Simulation summary

r²SCAN molecular dynamics run on monolayer MoS2 with 8.6 Cl per nm² added, recoil ejection of MoCl5 from the surface, kick along the outward normal to the group MoCl5 as a whole, which has 1 Mo-S bond to the surface and whose Mo lies 1.66 Å below the highest atom, 1.40 nm² cell at 0 K, one trajectory after a recoil of 1.24 eV finished: kinetic energy of the MoCl5 along the normal (at 58.47 fs) = 0.82 eV, kinetic energy of the MoCl5 along the normal (at 139.15 fs) = 0.35 eV, kinetic energy of the MoCl5 along the normal (at 253.81 fs) = 0.24 eV, kinetic energy of the MoCl5 along the normal (at 385.46 fs) = 0.17 eV, kinetic energy of the MoCl5 along the normal (at 529.84 fs) = 0.18 eV, kinetic energy of the MoCl5 along the normal (at 665.73 fs) = 0.19 eV
LAK on r²SCAN geometries run on amorphous In-Ga-Zn oxide (In:Ga:Zn = 2:3:1), O atom (neighbours Ga at 1.92 Å (which has 4 O), Ga at 1.93 Å (4 O), Zn at 2.22 Å (4 O), Zn at 2.25 Å (4 O); 1.72 Å from the defect) at an O vacancy (charge +2; the missing O was bonded to 2 Ga and 1 Zn; nearest metals Ga at 2.0 Å, Zn at 2.1 Å, Zn at 2.7 Å, Ga at 3.2 Å and Ga at 3.2 Å) (remark: such values missed their lab check; a learned potential made the glass; includes a lasting rearrangement of the glass) finished: quadrupole coupling C_Q of ¹⁷O = 3.09 MHz, field-gradient asymmetry η = 0.37
HSE06 + one-dimensional multiphonon theory run on cubic BAs (F-43m), As on B's site, net spin 1 μB at charge +1 and 0 μB at charge 0 (remark: from an extrapolated curve; other routes probably dominate; such values missed their lab check badly, and real capture can be far faster) finished: direct multiphonon capture cross-section at 300 K (electron capture at charge +1) = 2.2e-22 cm², direct multiphonon capture cross-section at 150 K (electron capture at charge +1) = 2.4e-23 cm², direct multiphonon capture cross-section at 450 K (electron capture at charge +1) = 1.7e-21 cm², direct multiphonon capture coefficient at 300 K (electron capture at charge +1) = 4.3e-15 cm³/s, activation energy of the capture cross-section near 300 K (electron capture at charge +1) = 0.12 eV
ωB97M-V//ωB97X-D3(BJ) run on gas-phase dissociative electron attachment e⁻ + MoO2H(iPr-amd) → MoO2(iPr-amd)⁻ + H, iPr-amd: N,N'-diisopropylacetamidinato (remark: not checked against measurements) finished: thermochemical threshold energy at 0 K = 1.20 eV
PBE0-D3(BJ)/SMD//B3LYP-D4 run on the aqueous cleavage of the Si-H bond of Si(CH3)3-H (a cluster model of hydrogen-rich SiC or SiCO) by HF2⁻, 3 further explicit waters, etchant at 1 mol/L, direct path with no adduct (remark: this method missed its lab check; the change with temperature is unreliable) finished: log10 of the Eyring rate per bond in s⁻¹ (80 °C, 1 mol/L of etchant) = -3.2
DFT-r2SCAN run on beta-Ga2O3 (C2/m), Ca–F defect pair (Ca_Ga–F_O), charge 0, on the O site with 3 Ga at 1.84 to 1.94 Å and the Ga site with 6 O at 1.94 to 2.07 Å finished: Bader charge of O (one atom 2.4 Å from the defect's centre) = -1.32 e, Bader charge of Ga (one atom 2.5 Å from the defect's centre) = 2.00 e, Bader charge of O (mean over 2 atoms 2.5 Å from the defect's centre) = -1.33 e, Bader charge of Ga (one atom 2.6 Å from the defect's centre) = 1.93 e, Bader charge of O (one atom 2.7 Å from the defect's centre) = -1.32 e, Bader charge of O (one atom 2.8 Å from the defect's centre) = -1.29 e
HSE06 ΔSCF on HSE06+D3(BJ) geometries run on amorphous Al2O3 on SnO(001), Sn atom (bonded to 4 O at 2.06 to 2.14 Å and 1 Al at 2.66 Å; 1.9 Å from the defect's centre; 2.0 Å into the SnO from the interface) at a regular Sn-Al bond with added H (charge +1; 0.3 Å into the SnO from the interface) in a stack (remark: atoms' shifts narrowly missed their lab check; one small model of the interface; the passivant doesn't stay bonded at the defect; the named bond stays whole, and another breaks) finished: core-level Sn 3d binding-energy shift (relative to the same atom without the defect) = 0.10 eV
LAK on r²SCAN geometries run on amorphous Ga-Zn mixed oxide with a molar Ga-to-Zn ratio of 1:5, O atom (bonded to 1 Ga and 3 Zn at 1.90 to 2.12 Å), defect-free, quenched sample 5 (remark: such values missed their lab check; a learned potential made the glass) finished: quadrupole coupling C_Q of ¹⁷O = 3.26 MHz